Calculations on a 2D sheet of SnSSe (strained -1.2% along both in-plane axes) with PBEsol (remark: doubtful) yield an ionization potential of 5.85 eV.

Calculations on a sheet of Bi2S3 with PBE+D4 yield an ionization potential of 6.03 eV.

With PBEsol, we obtain for a 2D sheet of Al5Ga3Te4Se4 (strained -0.8% along both in-plane axes) (remark: doubtful) an ionization potential of 5.03 eV.

Calculations on a sheet of GaGe2SbS5 with AM05 (remark: doubtful) yield an ionization potential of 5.12 eV.

Calculations on a 2D sheet of HfZrSe2Te2 with BLYP yield an ionization potential of 4.69 eV.

Calculations on a 2D sheet of SiSSe with HSEsol (remark: doubtful) yield an ionization potential of 6.54 eV.

Calculations on a 2D sheet of RuNiBr6 with PBEsol (remark: doubtful) yield an ionization potential of 5.79 eV.

Calculations on a sheet of HfSSe (on the lattice of PtSSe) with RPBE (remark: doubtful) yield an ionization potential of 5.63 eV.

With HSE06@PBE, we obtain for a 2D sheet of Ge4NH4Br (remark: doubtful) an ionization potential of 5.07 eV.

With MS2, we obtain for a sheet of GeBiInTe4 (+1.2% uniaxial strain along a shortest lattice vector) (remark: doubtful) an ionization potential of 5.19 eV.

With PBEsol, we obtain for a sheet of InI (-1.6% biaxial strain in its plane) an ionization potential of 4.63 eV.

Calculations on a sheet of Ti2S3Se (on the lattice of Hf2S3Se) with r2SCAN+SOC (remark: doubtful: the cells may differ in a second way, such as a distortion that only some of them made, so their differences needn't come from the stated change) yield an ionization potential of 6.34 eV.

With PBE+D3(BJ), we obtain for a sheet of BiSbSe2Te an ionization potential of 5.70 eV.

Calculations on a 2D sheet of CdBi2SnS6 with PBEsol (remark: doubtful) yield an ionization potential of 6.33 eV.

Calculations on a 2D sheet of ordered Ge0.5Sn0.5Se2 (lattice parameters set to HfSnSe4 values) with PW91 yield an ionization potential of 5.86 eV.

With HSE06@PBE, we obtain for a 2D sheet of ordered Sb2Se1.5Te1.5 (strained -3% along both in-plane axes) an ionization potential of 4.84 eV.

With r2SCAN, we obtain for a 2D sheet of gallium selenide (GaSe) (strained +1% along both in-plane axes) an ionization potential of 6.00 eV.

Calculations on a 2D sheet of ordered W0.5Mo0.5Se2 (strained +1.2% along both in-plane axes) with PBEsol yield an ionization potential of 5.31 eV.

With LDA, we obtain for a 2D sheet of ZrTiSeS3O2 (strained +2% along both in-plane axes) (remark: doubtful) an ionization potential of 5.61 eV.

Calculations on a 2D sheet of MoSeTe (strained -1.5% along both in-plane axes) with AM05 (remark: doubtful) yield an ionization potential of 4.72 eV.

Calculations on a 2D sheet of tin monoxide (SnO) (strained -2% along both in-plane axes) with PBE yield an ionization potential of 5.48 eV.

With r2SCAN, we obtain for a sheet of PbI2 an ionization potential of 6.69 eV.

Calculations on a 2D sheet of HfPtS2Se2 (strained +1.6% along both in-plane axes) with LDA (remark: doubtful) yield an ionization potential of 6.08 eV.

Calculations on a 2D sheet of ordered W0.5Mo0.5O3 (strained +4.5% along both in-plane axes) with HSE06@PBE (remark: doubtful) yield an ionization potential of 10.20 eV.

With PBE+D3, we obtain for a sheet of GeSe (-0.5% biaxial strain in its plane) (remark: doubtful) an ionization potential of 5.31 eV.

Calculations on a 2D sheet of Hg2CrO4 (lattice parameters set to Hg2MoO4 values) with AM05 (remark: doubtful) yield an ionization potential of 6.78 eV.

Calculations on a 2D sheet of PtPdSe2S2 (uniaxial strain εxx = +1%, x ∥ shortest lattice vector) with PBE (remark: doubtful) yield an ionization potential of 5.70 eV.

With PBEsol+D3, we obtain for a 2D sheet of ordered In0.5Ga0.5Te (remark: doubtful) an ionization potential of 5.18 eV.

Calculations on a 2D sheet of Mo3S5Te with PBEsol (remark: doubtful) yield an ionization potential of 5.29 eV.

With HSE06, we obtain for a 2D sheet of ordered SnS1.5Se0.5 (uniaxial strain εxx = +1.5%, x ∥ shortest lattice vector) an ionization potential of 6.89 eV.

Calculations on a 2D sheet of ordered WSe0.5S1.5 with r2SCAN+rVV10 (remark: doubtful) yield an ionization potential of 5.53 eV.

Calculations on a 2D sheet of Pb2Si2S4TeSe3 with PBE (remark: doubtful) yield an ionization potential of 4.91 eV.